Computed values

With HSE06, we obtain for Sr incorporated on the Ga sublattice in wurtzite gallium nitride (space group P6_3mc) (charge 0, spin 1/2, about Cs symmetry, nucleus: Ga with 4 N at 1.94 to 2.00 Å, 4.94 Å from the atom with the most spin) (remark: the isotropic part lacks core polarization) a ⁶⁹Ga principal hyperfine coupling constant (smallest in magnitude) of -4.35 MHz, a gallium-69 hyperfine parameter along the principal axis of second-strongest coupling of -4.82 MHz and a ⁶⁹Ga principal hyperfine coupling constant (largest in magnitude) of -4.89 MHz.